Calculated properties

Mercury-site lithium (Li$_{Hg}$) in ordered Hg$_{0.25}$Zn$_{0.75}$Se (space group P3m1, No. 156) (1 in every 4 substituted) was studied in HSE, where its substitution energy E$_{sub}$ equals -0.94 eV.
Within PET-MAD-S 1.6+D3(BJ) (machine-learned potential), sulfur-site antimony (Sb$_{S}$) (site 1 of 3) in Zn$_5$MgS$_3$Te$_3$ (space group P3m1, No. 156) (1 in every 9 substituted) is found to have a substitution energy E$_{sub}$ of 2.35 eV.